Calculated properties

When α-MgCl2 in R-3m (+2.4% biaxial strain in the (0001) plane, other dimensions held) is calculated with MACE-MPA-0+D3(BJ) (machine-learned potential), the lowest zone-center optical phonon frequency (negative if imaginary) is 149.3 cm^-1.
When orthorhombic SnCdSeTe in Pmm2 is calculated with PBE+D3(BJ), the lowest zone-center optical phonon frequency (negative if imaginary) is 40.53 cm^-1.
When hexagonal InTe in P6_3/mmc (+0.8% uniaxial strain along [11-20]) is calculated with PBE+D3(BJ), the lowest zone-center optical phonon frequency (negative if imaginary) is 16.79 cm^-1.
We ran PET-MAD-S 1.6+D3(BJ) (machine-learned potential) on trigonal SnSiC2 in P3m1 and found that its lowest zone-center optical phonon frequency (negative if imaginary) is 69.69 cm^-1.